GGA-PBEsol run on TaW (space group Pm-3m) (remark: doubtful: it includes the strain energy of another functional's geometry) finished: ΔE relative to the Cmmm configuration = -36.63 meV per atom